DFT results

Compound; Symmetry; Case; Method; Result
InLaAu2Zn2; C2/m; -; HISS; density of states within about 0.2 eV of the Fermi energy 0.445 states/eV per atom
Lu2InSi2; Immm, no. 71; with the lattice vectors of Lu2AlSi2; HSE06 hybrid DFT; density of states within about 0.2 eV of the Fermi energy 0.282 states/eV per atom
NiAuSn8; C222; -3% biaxial strain in the (001) plane; GGA-PBEsol; "density of states within about 0.2 eV of the Fermi energy 0.385 states/eV per atom; average in-plane stress (σ_xx + σ_yy)/2 (tensile > 0) -4.988 GPa"
Hf2Rh3; I4/mmm, no. 139; -; DFT-LDA; density of states within about 0.2 eV of the Fermi energy 0.596 states/eV per atom